Simulation summary

an intermetallic BaPdSn3(101) slab (space group I4mm, no. 107) (outermost layer half a layer of Ba, subsurface Sn and Pd and, on the other side, outermost layer half a layer of Ba, subsurface Sn and Sn) was studied in r2SCAN, where its mean surface energy equals 0.71 J/m² and its mean tensile surface stress averaged over directions equals 1.1 N/m. Within r2SCAN+U, the (010) surface of Zn3V4(PO4)6 (space group P-1) (ending in O (out of VO3) over VO2 (out of VO3) and P) is found to have a filled surface states above valence top of 0.29 eV and a tensile surface stress averaged over directions of 1.7 N/m. A (10-12)-oriented surface of CoTiWO6 (cobalt titanium tungsten oxide) (space group P-31c, no. 163) (outermost layer 2 O, subsurface 2 O and TiW) was studied in r2SCAN+U, where its moment within spheres of topmost atoms (Co) equals 2.58 μB. Within r2SCAN, a SnBe2GeP4(101) slab (space group I-4, no. 82) (outermost layer Be, subsurface P) is found to have a work function of 5.20 eV. Within RPA+ on HSE06's orbitals, Ti migration by the vacancy mechanism in ZrO2 (monoclinic, on Zr's site, paired with a vacancy of Zr, charge -4) (remark: this method missed its lab check) is found to have a migration barrier (along [0 0 1]) of 2.39 eV. Within DD-RSH-CAM, O vacancy in SrSeO3 (space group P21/m) (site 2e at 0.83 0.25 0.89) is found to have a transition level above valence band (+2/+1) of 2.53 eV, a transition level below conduction band (+2/+1) of 4.26 eV, a transition level above valence band (+1/0) of 3.00 eV and a transition level below conduction band (+1/0) of 3.80 eV. Within PBE0, the fluorine–phosphorus complex (FO–PSi) in sinoite (Si2N2O) (remark: some electrons of F_O–P_Si(-4) may be the host's own; F_O–P_Si(-4) may not be converged; some electrons of P_Si(-3) may be the host's own) is found to have a binding energy (positive if they attract) (F_O(-1) + P_Si(-3) → F_O–P_Si(-4)) of 1.11 eV. The (312) surface of V4Co5Sb5 (space group I-4) (ending in Co over CoSb) was studied in r2SCAN, where its work function equals 4.45 eV.